When the (100) surface of tetragonal KLaTi<sub>2</sub>O<sub>6</sub> (space group #121) (t<sub>film</sub> = 11.1 Å) is calculated with DFT (LDA), the electron affinity is 4.0 eV.